First-principles data

r2SCAN+rVV10 gives a surface Ir atom (bonded to 9 Ir, and to N of the adsorbate; 1.0 Å below the adsorbate-free surface's top heavy atom; one of 2 alike) beside intact adsorbed Ti(NMe2)4 on Ir(111) slab with a p(2×2) array of O adatoms in threefold fcc positions (¼ monolayer) (coverage 0.98 per nm²) (remark: partly dissociated, with a bond stretched by over 18%) a shortest Ir-Ir bond distance of 2.67 Å, an Ir-Ir bond length (max) of 2.85 Å and a d(Ir–N_ads) of 2.18 Å.